Simulation summary

HSE run on Ga2CS (I-42d, no. 122) finished: average electron effective mass = 0.34 m_0
PET-MAD-S 1.6 (machine-learned potential) run on YAu2GaAl (P4/nmm, no. 129), (001) plane strained biaxially by +1.6%, remaining dimensions unchanged finished: E_strained − E_unstrained = 6.423 meV atom⁻¹, avg. in-plane stress (+ = tension) = 3.198 GPa
OFR2 run on BeCd3Zn6S10 (Pm, no. 6) finished: computed smallest direct gap = 1.665 eV
r2SCAN+rVV10 run on Co2CuSn4 (C2/m, no. 12) (remark: doubtful: it includes the strain energy of another functional's geometry) finished: ΔE_f = 0.30 eV per atom
HSE run on Y6FeBi2 (P-62m, no. 189) finished: magnetic moment = 0.09 Bohr magnetons per atom
r²SCAN run on AlGaO3 (C2/c, no. 15), (001) biaxial strain, ε = +0.8% finished: distance from gallium to the furthest atom in its first coordination sphere = 1.891 Å, lattice strain perpendicular to the (001) planes = -0.618 %
r2SCAN+D3(BJ) run on C6H18AlCl3N2 (Pnma, no. 62), -1% [100] uniaxial strain (remark: doubtful) finished: harmonic average of the effective mass of holes over crystal directions = 2.997 m_0
r2SCAN+rVV10 run on Sr3Ir (P6322) finished: average DOS within approximately ±0.2 eV of the Fermi level = 0.520 states/eV per atom
GGA-PBEsol run on ZrVNbSb (I4/mmm, no. 139) finished: frequency of the lowest Γ-point optical mode (negative values denote imaginary frequencies) = 83.61 cm⁻¹
GGA-PBEsol run on Cd2HgZnSeTe3 (Pmm2) finished: arithmetic mean of the Voigt and Reuss shear moduli = 16.18 GPa, E_VRH = 43.45 GPa, isotropic Poisson ratio (VRH) = 0.343, polycrystalline longitudinal sound velocity = 3.266 km/s, polycrystalline shear wave velocity = 1.598 km/s
r2SCAN+D3(BJ) run on C9H7P3 (P-1, no. 2), (001) biaxial strain, ε = -1% finished: harmonic average of the effective mass of holes over crystal directions = 1.985 m_0, E_strained − E_unstrained = 0.120 meV atom⁻¹, avg. in-plane stress (+ = tension) = -0.197 GPa
r²SCAN run on SbNiF6 (R-3, no. 148), under an applied pressure of 1.5 GPa finished: computed band gap = 0.00 eV